PbCeAg2Br8 (P-1); r²SCAN+rVV10; n(Ce 4f) per atom summed over filled states: 1.0; occupied Ce 4f band center relative to the valence band maximum: -1.49 eV; n(Br 4p) per atom summed over filled states: 5.3; occupied Br 4p band center relative to the valence band maximum: -2.30 eV
Ca2Pt2Ge3 (Cmcm); r2SCAN meta-GGA; ρλ along the worst axis: 42.1 ×10⁻¹⁶ Ω m²
GeTe (P3m1); r²SCAN+rVV10; ρλ along the worst axis: 136 ×10⁻¹⁶ Ω m²
BaCoAl4Si2 (P4/mmm); r2SCAN meta-GGA; mean Bader charge on barium atoms: 1.10 e; mean Bader charge on cobalt atoms: -3.59 e; mean Bader charge on aluminum atoms: 1.53 e; mean Bader charge on silicon atoms: -1.82 e
Pr5B2C5 (P4/ncc); r2SCAN meta-GGA; density of states at the Fermi energy: 0.32 per eV per atom
IrSbP (P21/c); HSE06 hybrid DFT; theoretical band gap: 1.46 eV
Fr2HfS3 (Cmcm); r²SCAN + spin-orbit coupling; spin splitting of the valence band: 0.00 meV; valence-band linear Rashba/Dresselhaus spin-splitting coefficient: 0.00 eV Å; energy separation of the spin-split conduction bands: 0.00 meV; spin-splitting coefficient α for conduction electrons: 0.00 eV Å
RbK2NpO5 (Immm); r2SCAN meta-GGA; nearest-neighbour bond length d(Np–O): 1.95 angstrom; nearest-neighbour bond length d(K–O): 2.67 angstrom; nearest-neighbour bond length d(Rb–O): 3.14 angstrom
Li3MoCl6 (P-31c); r²SCAN+U; θ_CW: 0.44 K
ScCrPoO6 (P-31c); HSE06 hybrid DFT; theoretical band gap: 1.66 eV
Zr4Rh3Ge (Pm); r2SCAN meta-GGA; CIELAB lightness L*: 79; CIELAB a*: 1; CIELAB b* (+ yellow, − blue): 3; chroma C*: 3
CuAl2O4 spinel; r2SCAN meta-GGA; solar-weighted absorptance of an optically thick sample: 88 %; visible light transmittance of a 10 nm film: 92 %; average interband contribution to Im(ε) in the 800–2500 nm range: 2.8
FeAl2SnO6 (P1); r²SCAN+U; C11: 394 GPa; C12: 168 GPa; C13: 110 GPa; C22: 378 GPa; C23: 101 GPa; C33: 313 GPa
CaY2In (P4/mmm); r2SCAN meta-GGA; mean Bader charge on calcium atoms: 1.13 e; mean Bader charge on yttrium atoms: 0.66 e; mean Bader charge on indium atoms: -2.45 e
BaSrAg2Bi2 (P-3m1); r²SCAN+rVV10; nearest-neighbour bond length d(Ag–Bi): 2.84 angstrom; nearest-neighbour bond length d(Sr–Ag): 3.47 angstrom; nearest-neighbour bond length d(Ba–Bi): 3.64 angstrom
Mg2Rh5B3 (P4/mbm); r2SCAN meta-GGA; interband imaginary permittivity ε″ at 3 eV: 13; interband imaginary permittivity ε″ at 5 eV: 7.6